compound & theory & remark & Zn_Ir–V_Ir pair migration barrier [eV] \\
\hline
lattice diffusion of Zn in fcc Ir & DFT (PBEsol) & the same calculation in r2SCAN missed its lab check & 2.56 \\